Simulation summary

formula; space group; functional; result
FePt₆Zn₅; Immm; r2SCAN; "minimum platinum–zinc bond distance d_min 2.64 Å; minimum iron–platinum bond distance d_min 2.65 Å"
C12H11N2O8V; P21/m; r²SCAN+rVV10; "minimum hydrogen–oxygen bond distance d_min 0.98 Å; minimum nitrogen–hydrogen bond distance d_min 1.06 Å; minimum hydrogen–carbon bond distance d_min 1.08 Å; minimum carbon–oxygen bond distance d_min 1.22 Å; minimum nitrogen–carbon bond distance d_min 1.32 Å; minimum vanadium–oxygen bond distance d_min 1.62 Å"
AgBr₃Zn; C2/m; r²SCAN+rVV10; "minimum zinc–bromine bond distance d_min 2.39 Å; minimum silver–bromine bond distance d_min 2.73 Å"
SrFe2Si2; Fddd; r2SCAN; "minimum iron–silicon bond distance d_min 2.30 Å; minimum strontium–silicon bond distance d_min 3.17 Å"
F₇OV₂; Pc; r²SCAN+U+rVV10; "minimum vanadium–oxygen bond distance d_min 1.61 Å; minimum vanadium–fluorine bond distance d_min 1.71 Å"
AsLiNa₂Se₄; I-4; r²SCAN+rVV10; "minimum arsenic–selenium bond distance d_min 2.33 Å; minimum lithium–selenium bond distance d_min 2.52 Å; minimum sodium–selenium bond distance d_min 2.86 Å"
PbMn(SO4)2; P43212; r²SCAN+U; "minimum sulfur–oxygen bond distance d_min 1.48 Å; minimum manganese–oxygen bond distance d_min 2.16 Å; minimum lead–oxygen bond distance d_min 2.53 Å"
BiGdPd; F-43m; r²SCAN+rVV10; "minimum gadolinium–palladium bond distance d_min 2.90 Å; minimum palladium–bismuth bond distance d_min 2.90 Å"
C₉H₈ClNO₃; P-1; r²SCAN+rVV10; minimum carbon–chlorine bond distance d_min 1.74 Å
Mn₄NbTa₃; Pmmm; r2SCAN; "minimum tantalum–manganese bond distance d_min 2.63 Å; minimum niobium–manganese bond distance d_min 2.64 Å"
F₅ScSn; Immm; r2SCAN; "minimum scandium–fluorine bond distance d_min 1.99 Å; minimum tin–fluorine bond distance d_min 2.30 Å"
O₂Zr; Pnma; r2SCAN; minimum zirconium–oxygen bond distance d_min 2.09 Å
La₂NdO₄PrSe₃; Amm2; r2SCAN; "minimum praseodymium–oxygen bond distance d_min 2.34 Å; minimum neodymium–oxygen bond distance d_min 2.37 Å; minimum lanthanum–oxygen bond distance d_min 2.39 Å; Se–Se nearest-neighbor distance 2.48 Å"
Li₃PuS₆Sc₂; C2/m; r2SCAN; "minimum lithium–sulfur bond distance d_min 2.58 Å; minimum scandium–sulfur bond distance d_min 2.60 Å; minimum plutonium–sulfur bond distance d_min 2.75 Å"
HfMnSi; P-62m; r2SCAN; "minimum manganese–silicon bond distance d_min 2.47 Å; minimum hafnium–silicon bond distance d_min 2.73 Å"
HfTi₂Zn; P4/mmm; r2SCAN; "minimum hafnium–zinc bond distance d_min 2.90 Å; Ti–Ti nearest-neighbor distance 2.90 Å"
Y₃Zr; P-6m2; r2SCAN; "minimum yttrium–zirconium bond distance d_min 3.32 Å; Y–Y nearest-neighbor distance 3.55 Å"
AsI₆Li₂Na; R3; r²SCAN+rVV10; "minimum arsenic–iodine bond distance d_min 2.84 Å; minimum lithium–iodine bond distance d_min 2.92 Å; minimum sodium–iodine bond distance d_min 3.10 Å"
GaV; P2₁/m; r2SCAN; minimum vanadium–gallium bond distance d_min 2.53 Å
Ca2Mn2O7; P-1; r²SCAN+U; "minimum manganese–oxygen bond distance d_min 1.65 Å; minimum calcium–oxygen bond distance d_min 2.29 Å"
Y5Fe2Bi; I4/mcm; r2SCAN; "Fe–Fe nearest-neighbor distance 2.45 Å; minimum yttrium–iron bond distance d_min 2.95 Å; minimum yttrium–bismuth bond distance d_min 3.29 Å"
Mg6Rh2Pd; P-3m1; r2SCAN; "minimum magnesium–palladium bond distance d_min 2.55 Å; minimum magnesium–rhodium bond distance d_min 2.66 Å"
CuNi3Pd2Te8; R3m; r2SCAN; "minimum copper–tellurium bond distance d_min 2.56 Å; minimum nickel–tellurium bond distance d_min 2.58 Å; minimum palladium–tellurium bond distance d_min 2.61 Å"
CsCuF₅Ni; Imma; r²SCAN+U; "minimum copper–fluorine bond distance d_min 1.87 Å; minimum nickel–fluorine bond distance d_min 2.01 Å; minimum cesium–fluorine bond distance d_min 2.98 Å"